[r²SCAN with semicore states] amorphous gallium-zinc oxide (1:1 Ga:Zn), O atom (bonded to 2 Ga and 1 Zn at 1.85 to 1.95 Å) (the lower in coupling of 2 such), defect-free, quenched sample 1 (remark: such values missed their lab check; a learned potential made the glass): NQCC C_Q for ¹⁷O = -3.08 MHz
[ωB97X-D3(BJ)] gaseous Ru(EtCp)Et(CO), name: carbonyl(ethyl)(ethylcyclopentadienyl)ruthenium: net Hirshfeld charge on the Ru atom = 0.29 e, net Hirshfeld charge on the ethylcyclopentadienyl (EtCp) ligand = -0.07 e, ethyl group Hirshfeld charge q(Et) = -0.09 e, carbonyl ligand Hirshfeld charge q(CO) = -0.13 e
[TASK on r²SCAN+rVV10 geometries] polar tetragonal (P4mm) BaTiO3(001) slab between the (001) faces of two short-circuited aluminum electrodes, 17 cation planes thick, ending in BaO, fcc Al strained to fit the film, abrupt single-domain model (remark: the same calculation in r2SCAN+rVV10 missed its lab check; an electrode reconstructed; sensitive to spin; carriers spilled into the film in r2SCAN+rVV10, so barriers and fields reflect a pinned band edge, not the interface; rough, as the potential in the film isn't linear; includes any change in the interface's bonding): electron barrier with polarization pointing away from the electrode minus that with it pointing toward the electrode = 0.03 eV
[HSE06 ΔSCF on r²SCAN+rVV10 geometries] gaseous diethylselenium (SeEt2), Se atom (bonded to 2 C), isolated molecule (remark: its lab check passed, but lacked some of these elements): Se 3d5/2 CLS relative to Se coordinated to 2 H in an isolated H2Se molecule = -1.67 eV
[r²SCAN-D4/SMD//B3LYP-D4 with no outer waters] aqueous conversion of [RuF(OH)3(H2O)2] (octahedral, triplet) to [RuF(OH)3(H2O)2] (octahedral, singlet) (remark: not checked against measurements): Gibbs energy change under standard-state conditions at 25 °C = 44.2 kJ/mol
[optB88-vdW//rev-vdW-DF2] the reaction B2* → 2 B* on Mo(110) (remark: not checked against measurements): reaction energy for separately adsorbed reactants and products = 0.33 eV
[transition-state theory on rev-vdW-DF2//r²SCAN+rVV10] clean (0001) surface of ruthenium, reaction Ru(tmm)(CO)3 → C7H5O3Ru* + H* (by C-H scission; Ru(tmm)(CO)3 = tricarbonyl(trimethylenemethane)ruthenium) at a full inhibitor layer of 1,2,4-triazole (bound by triazole → C2H3N3*; 3.8 per nm²), 1.57 nm² cell, gas at 10 Pa (remark: not checked against measurements; with estimated vibrations): Arrhenius activation energy of the reaction from the adsorbed state at 250 °C = 1.11 eV, log10 of the surface reaction rate constant relative to the adsorbed state, k in s⁻¹, T = 250 °C = 1.7, log10(k_rev/s⁻¹) at 250 °C = 6.2, log10 of the reactive sticking probability at 250 °C = -11.4
[LAK on r²SCAN geometries] a-InGaZnO (In:Ga:Zn = 1:1:4), O atom (bonded to 2 In and 2 Zn; 2.84 Å from the defect) at interstitial H (charge -1; as H on metal; nearest metals In at 1.8 Å, In at 2.0 Å, Zn at 3.0 Å, Zn at 3.0 Å and Zn at 3.2 Å) (remark: such values missed their lab check; a learned potential made the glass; usually not the lowest form at this charge; includes a lasting rearrangement of the glass): NQCC C_Q for ¹⁷O = 2.03 MHz
[ωB97X-D3(BJ)] gas-phase silylation TS for TiF4 + SiH2Cl2 → Ti(SiHCl2)F3 + HF, singlet path: length of the forming H–F bond = 1.11 Å, MBO(H···F) for the bond being formed = 0.51
[transition-state theory on HSE06-D3(BJ)//r²SCAN+rVV10] amorphous SiO2 surface with an OH density of 4.1 nm⁻², reaction OH* + MeSO3H → O3SMe* + H2O (surface group's replacement), 1.45 nm² cell (remark: not checked against measurements; one patch of a glass that a learned potential made): log rate (base 10, s⁻¹ per free site) with the gas at 1 Torr as the initial state, at 200 °C = 1.5, log rate (base 10, s⁻¹ per free site) with the gas at 1 Torr as the initial state, at 300 °C = 1.0, log rate (base 10, s⁻¹ per free site) with the gas at 1 Torr as the initial state, at 400 °C = 0.7, log k (base 10, s⁻¹) referenced to the adsorbed state, T = 100 °C = -0.9, log k (base 10, s⁻¹) referenced to the adsorbed state, T = 200 °C = 1.6, log k (base 10, s⁻¹) referenced to the adsorbed state, T = 300 °C = 3.2
[ωB97M-V//r²SCAN+rVV10] amorphous HfO2 with 6.7 OH per nm², reaction O-H* + Ru(EtCp)(NC4H4) → O-Ru(NC4H4)* + EtCpH (Ru(EtCp)(NC4H4) = (ethylcyclopentadienyl)(pyrrolyl)ruthenium), 1.19 nm² cell (remark: not checked against measurements; one patch of a glass that a learned potential made): energy change of reaction from isolated reactants to adsorbed products = -0.15 eV, E(separated products) − E(separated reactants) = 0.85 eV, byproduct desorption energy, E_des = 1.00 eV
[r²SCAN+rVV10] amorphous SiBCN network in which 8% of the atoms are hydrogen (simulation cell Si28B24N54C8H10), reaction B-C + H2 → B-H + H-C of one molecule with one B-C bond, at one 1.61 Å bond picked as typical, with the attacked B bonded to 2 N and 1 C, and the leaving C to 1 B and 3 Si at angles of 102°, 110° and 132° to the bond (remark: the glass is a bond-switching model; this glass's gap and easiest reactions may be those of defects): calculated band gap Eg at Γ of the pristine host (no molecule present) = 2.74 eV, calculated zone-center band gap of the supercell with the intact molecule next to the reaction site = 2.73 eV, calculated Γ-point band gap of the cell at the transition state = 2.71 eV, calculated Γ-point band gap of the product supercell = 2.73 eV
[DFT-r2SCAN] amorphous indium-zinc oxide (1:2 In:Zn), O atom (bonded to 1 In and 3 Zn; 2.71 Å from the defect) at interstitial H (charge -1; as a hydroxyl; nearest metals Zn at 2.5 Å, Zn at 2.5 Å, In at 2.5 Å, Zn at 2.6 Å and Zn at 2.8 Å) (remark: not checked against measurements; a learned potential made the glass; metals trap two of the electrons, and in HSE06 such forms are almost never as stable as charge +1; without the cell's charged background, about 0.2 eV higher per unit of positive charge; with the core hole its sign may differ): O 1s BE shift (initial state only) vs. mean O BE of the defect-free film = 0.17 eV, initial-state O 1s core-level shift (CLS) from the same atom's binding energy in the pristine structure = -0.06 eV
[DFT-r2SCAN] alpha-Al2O3 (R-3c, no. 167), H-Y pair (H_i–Y_Al), charge -1, C3 symmetry, atom: the defect's H, with 1 Al and 1 Y as neighbours: Einstein frequency along the stiffest axis (all other atoms fixed) = 2455 cm-1, second-highest vibrational wavenumber from the single-atom partial Hessian (all other atoms frozen) = 1163 cm-1, lowest vibrational wavenumber from the single-atom partial Hessian (all other atoms frozen) = 1162 cm-1
[ωB97X-D3(BJ)] gaseous GaH(OMe)2⁻, doublet, anion of: hydridodimethoxogallium: Ga–H distance (center to ligand) = 1.614 Å, Ga–O distance (center to ligand) = 1.884 Å, smallest ∠(H–Ga–O) = 107 °, ∠(H–Ga–O)_max = 108 °, angle subtended at Ga by two O atoms = 107 °
[DFT-r2SCAN] Σ5 (210)[001] symmetric tilt grain boundary in C11b WSi2: distance from the centre of the largest interstitial void to the nearest atomic nucleus = 2.08 Å